| Formula | Space group | Functional | Electronic density of states near the Fermi level (within about 0.4 eV) [states/eV per atom] | Spin polarization near the Fermi level [%] | Maximum site-projected spin moment [μB] |
|---|---|---|---|---|---|
| InNiCoHf | F-43m | PBEsol | 0.814 | -6.01 | 0.307 |